First-principles data

| compound | system | method | remark | initial-state In 1s binding-energy shift (relative to its element's mean in the defect-free film) [eV] | initial-state In 1s binding-energy shift (relative to the same atom without the defect) [eV] |
|---|---|---|---|---|---|
| amorphous InGaZnO4 (cooled at 3 K/ps) | In atom (bonded to 4 O; to 5 O without the defect; 2.21 Å from the defect) at an O vacancy (charge +2; the missing O was bonded to 1 In, 1 Ga and 2 Zn; nearest metals Zn at 2.1 Å, In at 2.2 Å, Zn at 2.3 Å, Ga at 2.6 Å and Ga at 3.6 Å) | r2SCAN | not checked against measurements; a learned potential made the glass; includes a lasting rearrangement of the glass; without the cell's charged background, about 0.2 eV higher per unit of positive charge; with the core hole its sign may differ | 0.78 | 0.64 |
| a-In2O3 | In atom (bonded to 5 O; 3.61 Å from the defect) at an O vacancy (charge 0; the missing O was bonded to 3 In; nearest metals In at 1.5 Å, In at 2.0 Å, In at 2.3 Å, In at 3.4 Å and In at 3.6 Å) | r2SCAN | not checked against measurements; a learned potential made the glass; it may ionize in a larger cell; with the core hole its sign may differ | 0.07 | 0.00 |
| amorphous InGaZnO_x (In/Ga/Zn molar ratio 2/1/1) | In atom (bonded to 4 O; to 5 O without the defect; 2.70 Å from the defect) at an O vacancy holding two H (charge +2; as one H on metal and a hydroxyl; the missing O was bonded to 4 In; nearest metals In at 2.0 Å, In at 2.3 Å, In at 2.4 Å, In at 2.7 Å and In at 3.6 Å) | r2SCAN | not checked against measurements; a learned potential made the glass; without the cell's charged background, about 0.2 eV higher per unit of positive charge; with the core hole its sign may differ | 0.40 | 0.18 |
| amorphous InGaZnO_x (In/Ga/Zn molar ratio 2/3/1) | In atom (with a share of the trapped electrons; neighbours O at 2.14, 2.18, 2.26 and 2.56 Å; nearest metal Ga at 2.63 Å; 1.39 Å from the defect) at an O vacancy (charge 0; the missing O was bonded to 1 In and 2 Ga; nearest metals In at 1.4 Å, Ga at 2.0 Å, Ga at 2.5 Å, Zn at 3.5 Å and Ga at 3.5 Å) | r2SCAN | not checked against measurements; a learned potential made the glass; with the core hole its sign may differ | 0.14 | 0.10 |
| non-crystalline In-Ga oxide of metal composition In:Ga = 1:2 | In atom (bonded to 5 O; 3.86 Å from the defect) at an O vacancy (charge 0; the missing O was bonded to 4 In; nearest metals In at 1.9 Å, In at 2.1 Å, In at 2.2 Å, Ga at 3.3 Å and In at 3.6 Å) | r2SCAN | not checked against measurements; a learned potential made the glass; with the core hole its sign may differ | -0.13 | -0.12 |
| amorphous InGaZnO_x (In/Ga/Zn molar ratio 2/1/3) | In atom (bonded to 6 O; 3.52 Å from the defect) at an O vacancy holding one H (charge -1; as H on metal; the missing O was bonded to 2 In and 1 Zn; nearest metals Zn at 1.8 Å, In at 2.1 Å, In at 2.3 Å, In at 3.3 Å and In at 3.4 Å) | r2SCAN | not checked against measurements; a learned potential made the glass; metals trap two of the electrons, and in HSE06 such forms are almost never as stable as charge +1; includes a lasting rearrangement of the glass; without the cell's charged background, about 0.2 eV higher per unit of positive charge; with the core hole its sign may differ | 0.21 | 0.11 |
| amorphous InGaZnO_x (In/Ga/Zn molar ratio 10/1/1) | In atom (bonded to 5 O; 3.65 Å from the defect) at an O vacancy (charge 0; the missing O was bonded to 3 In; nearest metals In at 1.8 Å, In at 2.3 Å, In at 2.3 Å, In at 3.1 Å and In at 3.6 Å) | r2SCAN | not checked against measurements; a learned potential made the glass; it may ionize in a larger cell; with the core hole its sign may differ | -0.03 | 0.12 |
| amorphous InGaZnO_x (In/Ga/Zn molar ratio 5/1/6) | In atom (with a share of the trapped electrons; neighbours O at 2.13, 2.17 and 2.25 Å; nearest metal Zn at 2.64 Å; 1.4 Å from the defect) at an O vacancy (charge 0; the missing O was bonded to 2 In and 2 Zn; nearest metals In at 1.4 Å, Zn at 2.2 Å, Zn at 2.6 Å, Zn at 2.6 Å and In at 2.7 Å) | r2SCAN | not checked against measurements; a learned potential made the glass; with the core hole its sign may differ | 0.47 | 0.18 |
| non-crystalline In-Zn oxide of metal composition In:Zn = 1:2 | In atom (bonded to 5 O and 1 H; to 5 O without the defect; 1.96 Å from the defect) at interstitial H (charge -1; as H on metal; nearest metals Zn at 1.6 Å, In at 2.0 Å, Zn at 2.3 Å, Zn at 2.8 Å and In at 3.3 Å) | r2SCAN | not checked against measurements; a learned potential made the glass; usually not the lowest form at this charge; without the cell's charged background, about 0.2 eV higher per unit of positive charge; with the core hole its sign may differ | 0.11 | -0.14 |
| amorphous In-Ga-Zn oxide (In:Ga:Zn = 2:2:1) | In atom (bonded to 6 O; 3.49 Å from the defect) at interstitial H (charge -1; as H on metal; nearest metals Ga at 1.6 Å, In at 1.9 Å, Ga at 2.7 Å, Zn at 3.1 Å and Ga at 3.2 Å) | r2SCAN | not checked against measurements; a learned potential made the glass; usually not the lowest form at this charge; without the cell's charged background, about 0.2 eV higher per unit of positive charge; with the core hole its sign may differ | 0.13 | -0.06 |
| amorphous InGaZnO_x (In/Ga/Zn molar ratio 1/2/1) | In atom (bonded to 6 O; 3.76 Å from the defect) at an O vacancy (charge 0; the missing O was bonded to 1 In, 2 Ga and 1 Zn; nearest metals Ga at 1.6 Å, In at 1.7 Å, Ga at 2.5 Å, Zn at 2.6 Å and In at 3.8 Å) | r2SCAN | not checked against measurements; a learned potential made the glass; with the core hole its sign may differ | 0.32 | 0.03 |
| amorphous In-Zn oxide (In:Zn = 2:1) | In atom (bonded to 5 O; 2.62 Å from the defect) at interstitial H (charge +1; as a hydroxyl; nearest metals Zn at 2.4 Å, Zn at 2.5 Å, In at 2.6 Å, In at 2.7 Å and In at 2.9 Å) | r2SCAN | not checked against measurements; a learned potential made the glass; without the cell's charged background, about 0.2 eV higher per unit of positive charge; with the core hole its sign may differ | 0.37 | 0.35 |